* Ni3Si in Pm-3m, sheared by +2.25% between the [110] and [001] axes: DFT-HSE06 calculated band gap E_g 0.0 eV [lab value: unstrained Ni3Si (Pm-3m): band gap 0 eV (metallic, no gap)]
* Pt2NiAl3 in R3m, +1% biaxial strain in the (11-20) plane: DFT-HSE06 calculated band gap E_g 0.0 eV
* NaAgF2 in P2_1/m: DD-RSH-CAM calculated band gap E_g 5.5 eV
* Zn7S3Te4 in Imm2, +1.5% shear strain between [001] and [100]: DD-r²SCANH calculated band gap E_g 1.7 eV